Simulation summary

AgBa2In2 (C2/m, no. 12) was studied in r2SCAN, where its permittivity at 633 nm (ε1) equals -1.1 and its permittivity at 633 nm (ε2) equals 21.

Within r2SCAN, Au7Rh (Fm-3m, no. 225) is found to have a permittivity at 633 nm (ε1) of -15 and a permittivity at 633 nm (ε2) of 15.